First-principles data

Formula	Symmetry	System	expt.	Method	Remark	Result
Ga3 S1 Se2	No. 156	(0001) plane strained biaxially by +1.5%, remaining dimensions unchanged	-	TASK	-	CBM effective mass 0.31 m0
Ti2AlN	P63/mmc	-	band gap = 0 eV (MAX phase, a metal, no gap)	HSEsol	-	calculated band-gap energy 0.00 eV
hcp argon	-	-	-	r²SCAN+D3(BJ)	doubtful: two programs disagree under rVV10	V/N 37.1 Å³ per atom
O6 Sr2 Ti1 Zr1	No. 225	-	-	HSE06	doubtful: it includes the strain energy of another functional's geometry	E_f -3.33 eV/atom